Computed values

compound  symmetry  case  theory  DOS within ~0.2 eV of EF [states/eV per atom]  E_strained − E_unstrained [meV per atom]  uniaxial stress (+ tensile, − compressive) [GPa]
Ti2CSn MAX phase  P63/mmc  +2% [0001] uniaxial strain, lateral dimensions fixed  DFT (PBEsol)  0.478  4.850  5.138